DFT results

TiCl3 in P-1; constrained RPA (on r²SCAN's bands without spin); cRPA Hund's coupling J for the frontier d bands: 0.42 eV; ratio (cost of electron transfer between two ions)/(orbital broadening by hopping): 3.23; U/W (cRPA, frontier d bands): 4.74; constrained-RPA on-site interaction U for the frontier d manifold: 4.2 eV